First-principles data

trigonal Ba3Sc3Ge2SbO14 (P321, No. 150) by DFT-PBEsol → direction-averaged hole mass mh (harmonic mean) 4.134 m₀
orthorhombic NaLi5TePo2 (Imm2, No. 44) by DFT-PBEsol → direction-averaged hole mass mh (harmonic mean) 0.400 m₀, Voigt–Reuss–Hill shear modulus 13.96 GPa, Hill Young's modulus EH 34.94 GPa, maximum zone-centre phonon frequency ω_max of the modelled cell 329.8 cm⁻¹, ΔE_mix vs. Immm Na6TePo2 and Immm Li6TePo2 19.82 meV atom⁻¹, Poisson's ratio νH in the Hill approximation 0.252
cubic Rb-Pt compound Rb2Pt (Fm-3m, No. 225) by LAK (remark: doubtful) → direction-averaged hole mass mh (harmonic mean) 7.448 m₀
monoclinic Cs2PbBr4 (cesium lead bromide) (C2/m, No. 12) by DFT (r2SCAN) (remark: doubtful) → direction-averaged hole mass mh (harmonic mean) 1.928 m₀
monoclinic KAgO2 (potassium silver oxide) (C2/m, No. 12) by DFT-PBEsol → direction-averaged hole mass mh (harmonic mean) 1.681 m₀, Voigt–Reuss–Hill shear modulus 17.68 GPa, Hill Young's modulus EH 47.30 GPa, Poisson's ratio νH in the Hill approximation 0.337, polycrystalline P-wave velocity 3.966 km/s
trigonal K3HF2 (P-3m1, No. 164) by DFT (LDA) (remark: doubtful) → direction-averaged hole mass mh (harmonic mean) 3.956 m₀
Hg3Mg3ZnSe7 (R3) by SOGGA → direction-averaged hole mass mh (harmonic mean) 0.217 m₀
Cs2BaH4 (I4/mmm) by DFT (r2SCAN) → direction-averaged hole mass mh (harmonic mean) 1.272 m₀
tetragonal SrBe2PAs (I4mm, No. 107) by DFT-PBEsol → direction-averaged hole mass mh (harmonic mean) 0.173 m₀, Voigt–Reuss–Hill shear modulus 37.55 GPa, Hill Young's modulus EH 95.76 GPa, C11 173.9 GPa, C12 11.83 GPa
tetragonal KRb3Sr4Bi3As (I4mm, No. 107) by DFT-PBEsol (remark: doubtful) → direction-averaged hole mass mh (harmonic mean) 0.873 m₀
monoclinic Li2ScYSe4 (lithium scandium yttrium selenide) (P2/m, No. 10) by MGGAC → direction-averaged hole mass mh (harmonic mean) 0.691 m₀
BeZnS2 (P-4m2) by GLLB-SC → direction-averaged hole mass mh (harmonic mean) 0.482 m₀
monoclinic AgAl2O3Br (Cm, No. 8) by optB88-vdW (remark: doubtful) → direction-averaged hole mass mh (harmonic mean) 0.608 m₀
cubic Mg-Ti-Rh-Ga compound MgTiRhGa (F-43m, No. 216) by TM → direction-averaged hole mass mh (harmonic mean) 0.907 m₀
RbScS2O8 (P-3m1) by TASK (remark: doubtful) → direction-averaged hole mass mh (harmonic mean) 3.477 m₀
ZnCdN12 (P1) by MGGAC (remark: doubtful) → direction-averaged hole mass mh (harmonic mean) 3.033 m₀